DFT results

According to TASK, SrPtCl6 [R-3m] (on the lattice of SrPtBr6) (remark: doubtful) has a harmonic average of the effective mass of holes over crystal directions of 4.601 m₀.
At the PBEsol level, Rb2MnF4 [Fmmm] (remark: doubtful) shows a harmonic average of the effective mass of holes over crystal directions of 7.577 m₀.
At the PBEsol level, rhombohedral KNbO3 [R3m] (+1.5% shear strain between [11-20] and [1-100]) (remark: doubtful) shows a harmonic average of the effective mass of holes over crystal directions of 1.538 m₀.
According to r²SCAN, PbMg2SeTe2 [P3m1] has a harmonic average of the effective mass of holes over crystal directions of 0.636 m₀.
According to GLLB-SC, SiSSe [P2_1/c, No. 14] (-2% uniaxial strain parallel to [001]) has a harmonic average of the effective mass of holes over crystal directions of 1.539 m₀.
According to PBEsol, InSc6YN8 [C2/m, No. 12] (+1% (001) biaxial strain) has a harmonic average of the effective mass of holes over crystal directions of 0.379 m₀, a strain energy E_s of 2.871 meV/atom and a direction-averaged in-plane stress σ_ip (positive for tension) of 4.035 GPa.
According to PBEsol, MnY2S4 [Fd-3m, No. 227] (+3% uniaxial strain parallel to [001]) has a harmonic average of the effective mass of holes over crystal directions of 0.420 m₀, a largest local magnetic moment (spin contribution) of 4.234 μB, a magneto-crystalline anisotropy energy per atom (positive values indicate an easy axis) of -0.001 meV/atom, a K_u of -0.006 MJ/m³, an orbital magnetic moment μ_L of the most magnetic species of 0.003 μB and a strain energy E_s of 3.604 meV/atom.
According to LMBJ, α-boron [R-3m, No. 166] (+2.4% (11-20) biaxial strain) has a harmonic average of the effective mass of holes over crystal directions of 0.313 m₀. Experiment gives unstrained B (β-rhombohedral, R-3m) a hole mass of 1.8 m_e.
At the r2SCAN+D4 level, fluorine [R-3m, No. 166] (remark: doubtful) shows a harmonic average of the effective mass of holes over crystal directions of 5.428 m₀.
At the PBEsol level, CdPb4S3Se2 [I4/mmm, No. 139] (-2.4% uniaxial strain parallel to [001]) (remark: doubtful: the gap is so narrow that the bands may be inverted) shows a harmonic average of the effective mass of holes over crystal directions of 0.183 m₀.
According to r²SCAN, LuCr2AlO6 [R3] (remark: doubtful) has a harmonic average of the effective mass of holes over crystal directions of 4.989 m₀.
According to LDA, Pb5Se2I6 [C2/m, No. 12] (same cell size and shape as Pb5S2I6) (remark: doubtful) has a harmonic average of the effective mass of holes over crystal directions of 0.623 m₀.
At the LDA level, Ga3Al3S6TeSe2 [Cm, No. 8] (+3% (001) biaxial strain) shows a harmonic average of the effective mass of holes over crystal directions of 0.830 m₀.
At the MS0 level, LiBSe2 [I-42d, No. 122] (-1.5% uniaxial strain parallel to [001]) shows a harmonic average of the effective mass of holes over crystal directions of 0.413 m₀, a median photon energy of the optical transitions of 6.759 eV, a strain energy E_s of 0.510 meV/atom and a tension-positive uniaxial stress of -0.593 GPa.
At the GLLB-SC level, CdAuKS2 [P2/c, No. 13] (+1% uniaxial strain parallel to [100]) shows a harmonic average of the effective mass of holes over crystal directions of 1.121 m₀.
At the rev-vdW-DF2 level, Al2SeS [P21/m] shows a harmonic average of the effective mass of holes over crystal directions of 0.520 m₀, a G_VRH of 18.44 GPa, a VRH Young's modulus of 46.23 GPa and a Poisson's ratio from the Hill-averaged bulk and shear moduli of 0.253.